Calculated properties

## wurtzite GaN (P63mc), F on N's site next to O on N's site, charge +1
r2SCAN results
remark: such values missed their lab check, which had only other elements
initial-state Ga 2p binding-energy shift from the perfect crystal (one atom 0.8 Å from the defect's centre): 0.64 eV
initial-state Ga 2p binding-energy shift from the perfect crystal (one atom 1.9 Å from the defect's centre): 0.47 eV
initial-state Ga 2p binding-energy shift from the perfect crystal (mean over 2 atoms 2.9 Å from the defect's centre): 0.68 eV
initial-state Ga 2p binding-energy shift from the perfect crystal (mean over 2 atoms 3.2 Å from the defect's centre): 0.86 eV
initial-state Ga 2p binding-energy shift from the perfect crystal (one atom 3.8 Å from the defect's centre): 0.54 eV
initial-state Ga 2p binding-energy shift from the perfect crystal (one atom 4.4 Å from the defect's centre): 0.37 eV

## monoclinic Ga2O3, pair made of a native O interstitial and a native O interstitial, charge +2, on the O site with 3 Ga at 1.84 to 1.94 Å
r2SCAN results
remark: such values missed their lab check, which had only other elements
initial-state Ga 2p binding-energy shift from the perfect crystal (one atom 2.5 Å from the defect's centre, the lower in value of 2 sorts there): 1.12 eV
initial-state Ga 2p binding-energy shift from the perfect crystal (one atom 2.5 Å from the defect's centre, the higher in value of 2 sorts there): 1.20 eV
initial-state Ga 2p binding-energy shift from the perfect crystal (one atom 2.6 Å from the defect's centre): 1.44 eV
initial-state Ga 2p binding-energy shift from the perfect crystal (one atom 2.8 Å from the defect's centre): 0.72 eV
initial-state Ga 2p binding-energy shift from the perfect crystal (one atom 3.4 Å from the defect's centre): 0.89 eV